Computed values

r2SCAN run on D019 Fe3Ge (space group P63/mmc), (10-10) surface, ending in FeGe over 2 Fe finished: scalar surface stress ½ Tr f (positive if tensile) = 2.1 N/m
HSE06 run on Ba3CaRu2O9 (space group P-3m1), (01-12) slab, a half-occupied layer of O termination above BaRu, from the bulk band edges finished: conduction band minimum below the vacuum level = 3.0 eV